## RhSn₂ in #225
DFT (PBEsol) results
remark: without LO-TO splitting
top zone-centre optical mode: 163 cm⁻¹

## HfPtSi2 in Pmn21
PET-OMat-S (machine-learned potential) results
remark: without LO-TO splitting
top zone-centre optical mode: 346 cm⁻¹

## Pt₅PdGe₂Si in #38
DFT (PBEsol) results
remark: without LO-TO splitting
top zone-centre optical mode: 344 cm⁻¹

## In₅GaSb₆ in #5
DFT (PBEsol) results
remark: without LO-TO splitting
top zone-centre optical mode: 198 cm⁻¹

## RuCoNi₂ in #166
DFT (PBEsol) results
remark: without LO-TO splitting
top zone-centre optical mode: 274 cm⁻¹

## PtSbSe in #31
DFT (PBEsol) results
remark: without LO-TO splitting
top zone-centre optical mode: 210 cm⁻¹

## Sr₂AgZn in #123
SevenNet-l3i5 (machine-learned potential) results
remark: without LO-TO splitting
top zone-centre optical mode: 96 cm⁻¹

## InGa₂AlO₆ in #148
DFT (PBEsol) results
remark: without LO-TO splitting
top zone-centre optical mode: 676 cm⁻¹